- an extra F atom in amorphous TaC, mean over cells, most stable site half filled in equilibrium with ideal F2 gas: RPBE on rescaled r²SCAN geometries (remark: not checked against measurements; the glass itself settled at a site, which makes this unsure; a most stable site has a host atom moved to another place, and a lower one may have been missed; a site's energy may be too low, if the glass itself settled; a learned potential made the glass) gas pressure at 25 °C as log₁₀(p/bar) -105.7, gas pressure at 100 °C as log₁₀(p/bar) -82.8, gas pressure at 400 °C as log₁₀(p/bar) -42.3
- excess nitrogen atom in a-Ta50C25N25, mean over cells, most stable site half filled in equilibrium with ideal N2 gas: r2SCAN (remark: not checked against measurements; a most stable site has a host atom moved to another place, and a lower one may have been missed; a cell of the glass isn't fully settled; a learned potential made the glass) gas pressure at 25 °C as log₁₀(p/bar) -56.1, gas pressure at 100 °C as log₁₀(p/bar) -42.9, gas pressure at 400 °C as log₁₀(p/bar) -19.8
- excess hydrogen atom in a-Ru70Ta30, mean over cells, most stable site half filled in equilibrium with ideal H2 gas: RPBE on rescaled r²SCAN geometries (remark: the same calculation in r2SCAN missed its lab check on diffusion barriers; a learned potential made the glass) gas pressure at 25 °C as log₁₀(p/bar) 4.3, gas pressure at 100 °C as log₁₀(p/bar) 4.7, gas pressure at 400 °C as log₁₀(p/bar) 5.5
- an extra F atom in amorphous Cu50Ta50, mean over cells, most stable site half filled in equilibrium with ideal F2 gas: PBEsol on rescaled r²SCAN geometries (remark: not checked against measurements; a learned potential made the glass) gas pressure at 25 °C as log₁₀(p/bar) -67.0, gas pressure at 100 °C as log₁₀(p/bar) -51.8, gas pressure at 400 °C as log₁₀(p/bar) -25.0
- excess oxygen atom in a-Ti42C17N41, mean over cells, most stable site half filled in equilibrium with ideal triplet O2 gas: PBEsol on rescaled r²SCAN geometries (remark: not checked against measurements; a most stable site has a host atom moved to another place, and a lower one may have been missed; a cell of the glass isn't fully settled; a learned potential made the glass) gas pressure at 25 °C as log₁₀(p/bar) -121.9, gas pressure at 100 °C as log₁₀(p/bar) -95.5, gas pressure at 400 °C as log₁₀(p/bar) -48.9
- an extra N atom in amorphous Ti35Si22N43, mean over cells, most stable site half filled in equilibrium with ideal N2 gas: PBEsol on rescaled r²SCAN geometries (remark: not checked against measurements; a most stable site has a host atom moved to another place, and a lower one may have been missed; a learned potential made the glass) gas pressure at 25 °C as log₁₀(p/bar) -56.9, gas pressure at 100 °C as log₁₀(p/bar) -43.6, gas pressure at 400 °C as log₁₀(p/bar) -20.1
- excess bromine atom in a-Ti42Si8N50, mean over cells, most stable site half filled in equilibrium with ideal Br2 gas: RPBE on rescaled r²SCAN geometries (remark: not checked against measurements; the glass itself settled at a site, which makes this unsure; a most stable site has a host atom moved to another place, and a lower one may have been missed; a cell of the glass isn't fully settled; a site's energy may be too low, if the glass itself settled; a learned potential made the glass) gas pressure at 25 °C as log₁₀(p/bar) -8.9, gas pressure at 100 °C as log₁₀(p/bar) -5.2, gas pressure at 400 °C as log₁₀(p/bar) 1.2